Q: What does LDA on r2SCAN+rVV10 geometries give for the 180° domain wall on (010) in polar orthorhombic (Pca21) ZrO2 (with the tetragonal pattern reversed and the polar layers in register, which is locally Pbca, strained across the polar axis by 0% along a and -3% along b) (remark: not checked against measurements)?
A: The σDW is -61.8 mJ/m² and the domain-wall migration barrier for a one-step shift of the whole wall, with O staying in its cation tetrahedron is 487.6 mJ/m².